First-principles data

* wet-etch step in which HF and H3O⁺ in water jointly break the Si-O bond of the SiO2 cluster model SiF3-OSi(OH)2F, 3 further explicit waters, etchant at 1 mol/L, its parts already together, an alternative to the lowest path found, associative path: ωB97M-V/C-PCM//B3LYP-D4 (remark: this method missed its lab check) Gibbs energy of activation at 25 °C taken as the largest increase from the reactants or any preceding minimum 61.9 kJ mol⁻¹
* aqueous Si(CH2SiH3)(OH)2-CH2SiH3 + HF2⁻ reaction (Si-C bond broken, SiC or SiCO cluster model), 3 further explicit waters, etchant at 1 mol/L, associative path: PBE0-D3(BJ)/SMD//B3LYP-D4 (remark: this method missed its lab check) Gibbs energy of activation at 25 °C taken as the largest increase from the reactants or any preceding minimum 148.4 kJ mol⁻¹, log10 of the Eyring rate constant per bond (s⁻¹) at 25 °C and 1 M etchant -13.2